First-principles data

beta-Si₃N₄ (0001) surface, 6.0 NH₂/nm² + 6.0 NH/nm², reaction N-H* + BCl3 → N-BCl2* + HCl (first ligand exchange), 1.50 nm² cell | r2SCAN+rVV10 (remark: not checked against measurements) | pre-reaction adsorption energy, negative when bound -1.67 eV | reaction energy from separated reactants to separated products -0.76 eV | reaction energy excluding product desorption (separated reactants to adsorbed products) -0.95 eV | energy cost of desorbing the gaseous product from the surface 0.19 eV
OH-terminated SiO₂(101) (α-cristobalite, single silanols, 4.9 OH nm⁻²), etch step (*NH)SiF3 + H2O(g) → *NH2 + SiF3(OH)(g) (H2O breaking the last Si-N back bond), 1.63 nm² cell | rev-vdW-DF2//r2SCAN+rVV10 (remark: not checked against measurements) | initial-state adsorption energy Ead (negative for binding) -0.74 eV | reaction energy from separated reactants to separated products -0.11 eV | reaction energy ΔE at the most favourable site found (isolated reactants to isolated products) -0.34 eV | final-state energy relative to the separated reactants (products still adsorbed) -1.09 eV